Calculated properties

| crystal | symmetry | case | lab value | theory | remark | result |
|---|---|---|---|---|---|---|
| Mg<sub>4</sub>Cd<sub>2</sub>P<sub>2</sub>I<sub>5</sub>Cl | I4/mmm | - | - | PBE | - | mass per unit volume 4.479 g/cm^3; mean nearest-neighbor separation 2.866 Å; cell length a 8.191 Å; unit-cell edge length c 11.65 Å; average bond length from Cl to its 4 closest atoms 2.791 Å; average bond length from I to its 4 closest atoms 2.924 Å |
| cubic tungsten(VI) oxide | - | neutral vacancy on the oxygen sublattice (V<sub>O</sub>), cell size N<sub>atoms</sub> = 32 | - | PBEsol | doubtful: the moment doesn't fit the electron count, so bands are partly filled on this k-mesh | total spin magnetic moment of the cell 0.659 μ_B; maximum site-projected spin moment 0.129 μ_B |
| AlGa<sub>3</sub>F<sub>12</sub> | Im-3m | - | - | PBE+D3(BJ) | doubtful | directionally averaged hole effective mass (harmonic mean) 3.305 m0 |
| Sc<sub>3</sub>InN<sub>4</sub> | C2/m | (010) slab, 8.0 Å thin film | - | PBE | - | ionization energy 3.78 eV |
| L12 FeNi<sub>3</sub> | - | - | saturation moment per atom 1.2 μB (Cu3Au type, 0 K, ordered state) | PBE | - | net spin moment 1.20 μB/atom |
| ε-Bi2O3 | Pccn | - | Bi2O3 (β, tetragonal, P-421c): band gap 2.58 eV | PBE | - | calculated lowest direct bandgap 2.280 eV |
| Bi<sub>2</sub>Sb<sub>2</sub>S<sub>3</sub>Te<sub>3</sub> | Cm | sheet, 1-layer slab | - | PBEsol+D3(BJ) | - | ionization energy 5.35 eV |
| In<sub>2</sub>GaAs<sub>2</sub>Sb | P3m1 | - | - | r2SCAN | - | cell length a 4.326 Å; unit-cell edge length c 10.66 Å |